First-principles data

a 180°-twisted (antiparallel) PtS2 bilayer whose stacking slides from AbC AcB to AbC BaC (under a normal load of 4 GPa, stacking sequence read from the bottom, uppercase = anion) was studied in r2SCAN+rVV10 (remark: this method missed its lab check), where its FK-model width of a shear domain boundary equals 2.12 nm.
a bilayer of α-In2Se3 (fourfold side down) on α-In2Se3 (fourfold side up) sliding from AcBbA BcCaB to AcBbA CaAbC stacking (under a vertical pressure of 1 GPa, sites lettered from the bottom, anions in capitals) was studied in optB86b-vdW (remark: the same calculation in r2SCAN+rVV10 missed its lab check; a layer's own planes slip at some shifts, so it may keep its form only by symmetry; sensitive to the choice of valence shells), where its FK-model width of a shear domain boundary equals 2.73 nm.
Within r2SCAN+rVV10, an R-type WSe2 homobilayer switching from AbA BcB to AbA CaC stacking by interlayer sliding (under a normal load of 2 GPa, stacking sequence read from the bottom, uppercase = anion) (remark: this method missed its lab check) is found to have a FK-model width of a shear domain boundary of 3.29 nm.
Within LDA, a parallel bilayer of H-MoTe2 sliding from AbA BcB to AbA CaC stacking (at -1% biaxial strain, sites lettered from the bottom, anions in capitals) (remark: the same calculation in r2SCAN+rVV10 missed its lab check) is found to have a FK-model width of a shear domain boundary of 3.25 nm.
a parallel bilayer of WS2 sliding from AbA BcB to AbA CaC stacking (at +1% biaxial strain, sites lettered from the bottom, anions in capitals) was studied in rev-vdW-DF2 (remark: the same calculation in r2SCAN+rVV10 missed its lab check; sensitive to the choice of valence shells), where its FK-model width of a shear domain boundary equals 4.05 nm.
Within optB86b-vdW, parallel-stacked bilayer InSe switched from AbbA BccB to AbbA CaaC by interlayer sliding (under a normal load of 1 GPa, stacking sequence read from the bottom, uppercase = anion) (remark: the same calculation in r2SCAN+rVV10 missed its lab check; sensitive to the choice of valence shells) is found to have a FK-model width of a shear domain boundary of 2.66 nm.
Within optB86b-vdW, a 180°-twisted (antiparallel) PtSe2 bilayer whose stacking slides from AbC AcB to AbC BaC (under a normal load of 8 GPa, stacking sequence read from the bottom, uppercase = anion) (remark: the same calculation in r2SCAN+rVV10 missed its lab check; sensitive to the choice of valence shells) is found to have a FK-model width of a shear domain boundary of 1.50 nm.
Within optB86b-vdW, a parallel-aligned BN homobilayer undergoing in-plane interlayer translation from Ab Bc to Ab Ca registry (under a normal load of 2 GPa, stacking sequence read from the bottom, uppercase = anion) (remark: the same calculation in r2SCAN+rVV10 missed its lab check; sensitive to the choice of valence shells) is found to have a FK-model width of a shear domain boundary of 5.40 nm.
Within LDA, an antiparallel bilayer of SnSe2 sliding from AbC AcB to AbC BaC stacking (at -4% biaxial strain, sites lettered from the bottom, anions in capitals) (remark: the same calculation in r2SCAN+rVV10 missed its lab check) is found to have a FK-model width of a shear domain boundary of 3.34 nm.
a bilayer of α-In2Se3-type Ga2Se3 (fourfold side up) on α-In2Se3-type Ga2Se3 (fourfold side down) sliding from AbBcA BaCcB to AbBcA CbAaC stacking (stacking listed bottom to top, anions in uppercase) was studied in LDA (remark: the same calculation in r2SCAN+rVV10 missed its lab check), where its FK-model width of a shear domain boundary equals 3.68 nm.
a parallel bilayer of GaS sliding from AbbA BccB to AbbA CaaC stacking (sites lettered from the bottom, anions in capitals) was studied in r2SCAN+rVV10 (remark: this method missed its lab check), where its FK-model width of a shear domain boundary equals 4.55 nm.
Within r2SCAN+rVV10, a 180°-twisted (antiparallel) ZrSe2 bilayer whose stacking slides from AbC AcB to AbC BaC (under a normal load of 4 GPa, stacking sequence read from the bottom, uppercase = anion) (remark: this method missed its lab check) is found to have a FK-model width of a shear domain boundary of 2.72 nm.